[r2SCAN] non-crystalline In₂O₃, O atom (bonded to 3 In at 2.06 to 2.13 Å), defect-free, quenched sample 1 (remark: such values missed their lab check; a learned potential made the glass): ¹⁷O C_Q = 4.35 MHz, quadrupolar asymmetry = 0.74
[HSE06 on r2SCAN geometries] a-InGaZnO (In:Ga:Zn = 2:1:3), O atom (bonded to 4 In; 3.76 Å from the defect) at an O vacancy holding two H (charge 0; as two H on metals; the missing O was bonded to 1 In and 2 Zn; nearest metals Zn at 2.2 Å, In at 2.2 Å, Zn at 2.4 Å, In at 2.9 Å and Zn at 3.2 Å) (remark: such values missed their lab check; a learned potential made the glass): ¹⁷O C_Q = -1.85 MHz
[r2SCAN] amorphous In-Ga-Zn oxide (In:Ga:Zn = 4:1:1), O atom (bonded to 4 In; 3.39 Å from the defect) at interstitial H (charge -1; as H on metal; nearest metals In at 1.9 Å, In at 2.0 Å, Ga at 2.8 Å, In at 3.0 Å and In at 3.1 Å) (remark: such values missed their lab check; a learned potential made the glass; usually not the lowest form at this charge): ¹⁷O C_Q = 2.05 MHz, quadrupolar asymmetry = 0.53
[LAK on r2SCAN geometries] a-InGaZnO (In:Ga:Zn = 1:3:2), O atom (bonded to 1 In, 1 Ga and 1 Zn; 3.25 Å from the defect) at interstitial H (charge +1; as a hydroxyl; nearest metals Ga at 2.5 Å, Zn at 2.7 Å, In at 2.8 Å, Ga at 3.4 Å and Ga at 3.4 Å) (remark: such values missed their lab check; a learned potential made the glass): ¹⁷O C_Q = 4.95 MHz
[r2SCAN] amorphous In-Zn oxide (In:Zn = 1:3), O atom (bonded to 4 Zn; 3.32 Å from the defect) at interstitial H (charge -1; as H on metal; nearest metals Zn at 1.7 Å, Zn at 1.7 Å, Zn at 2.5 Å, Zn at 2.7 Å and Zn at 2.8 Å) (remark: such values missed their lab check; a learned potential made the glass; usually not the lowest form at this charge): ¹⁷O C_Q = 1.79 MHz, quadrupolar asymmetry = 0.88
[LAK on r2SCAN geometries] amorphous InGaZnO4, O atom (bonded to 3 In and 1 Ga; 2.71 Å from the defect) at an O vacancy holding one H (charge -1; as H on metal; the missing O was bonded to 3 In and 1 Ga; nearest metals In at 1.6 Å, In at 1.8 Å, In at 2.2 Å, Zn at 3.5 Å and Ga at 3.6 Å) (remark: such values missed their lab check; a learned potential made the glass; metals trap two of the electrons, and in HSE06 such forms are almost never as stable as charge +1): ¹⁷O C_Q = 4.67 MHz
[LAK on r2SCAN geometries] a-InGaZnO (In:Ga:Zn = 3:1:1), O atom (bonded to 2 In, 1 Ga and 1 Zn; 3.46 Å from the defect) at an O vacancy (charge 0; the missing O was bonded to 3 In; nearest metals In at 1.9 Å, In at 1.9 Å, In at 2.0 Å, Ga at 3.5 Å and In at 3.8 Å) (remark: such values missed their lab check; a learned potential made the glass): ¹⁷O C_Q = 2.77 MHz
[r2SCAN] amorphous In-Ga-Zn oxide (In:Ga:Zn = 3:2:1), O atom (neighbours Ga at 1.87 Å (which has 4 O), Ga at 1.92 Å (4 O), Ga at 1.92 Å (4 O); 2.65 Å from the defect) at an O vacancy holding one H (charge +1; as H on metal; the missing O was bonded to 2 In and 2 Ga; nearest metals Ga at 2.1 Å, In at 2.2 Å, In at 2.2 Å, Ga at 2.4 Å and In at 3.5 Å) (remark: such values missed their lab check; a learned potential made the glass): ¹⁷O C_Q = 4.85 MHz, quadrupolar asymmetry = 0.09